Computed values

According to DFT (r2SCAN), TlEuMo2O8 (P4/nnc) has an electron mass m* in the basal (ab) plane of 6.0 mₑ and an effective electron mass in the c direction of 4.4 mₑ.